Simulation summary

With DFT-r2SCAN, we obtain for Au3 Ga1 Zr2 [#69] a colour CIELAB (L*) of 82, a colour CIELAB (a*) of -1, a colour CIELAB (b*) of 4 and a colour CIELAB (C*) of 5.
Calculations on As1 Ge1 Ni3 [#59] with DFT-r2SCAN yield a field gradient Vzz (Ge) of -11.4 ×10²¹ V/m², a field gradient's asymmetry (Ge) of 0.31, a quadrupole coupling size (Ge) of 54.2 MHz, a highest NQR line (Ge) of 8.96 MHz, a field gradient Vzz (As) of -8.44 ×10²¹ V/m² and a field gradient's asymmetry (As) of 0.39.
With r2SCAN+rVV10 shifted to the HSE06 gap, we obtain for Al1 Ga1 Li2 Te4 [#82] a refractive index at long wavelengths of 2.50, an electronic permittivity of 6.26, a refractive index at 589 nm of 2.72, a birefringence at long wavelengths of 0.019, a birefringence at 589 nm of 0.046 and an onset of direct absorption at 1 per μm of 2.99 eV.
Calculations on Au4 Ca1 Mg1 Sn2 [#166] with DFT-r2SCAN yield a field gradient Vzz (Ca) of 0.78 ×10²¹ V/m², a field gradient's asymmetry (Ca) of 0.00, a quadrupole coupling size (Ca) of 0.769 MHz, a highest NQR line (Ca) of 0.165 MHz, a field gradient Vzz (Mg) of 0.68 ×10²¹ V/m² and a field gradient's asymmetry (Mg) of 0.00.